TiWS2Te2 in P3m1; rev-vdW-DF2; calculated bandgap energy: 0.00 eV
B2 TiCo, [001]–[110] shear strain: +2.25%; HSE06 hybrid DFT; calculated bandgap energy: 0.00 eV; vs expt.: unstrained TiCo (Pm-3m): band gap = 0 eV (a metal, no gap)
Sc3Ni2Zn in P4/mmm; optB88-vdW; formation energy from the elements: -0.52 eV per atom
Mg3Sc2Fe in P4/mmm, tetragonal; r2SCAN-L; density of electronic states g(E) within roughly 0.2 eV on either side of the Fermi level: 0.442 states/eV per atom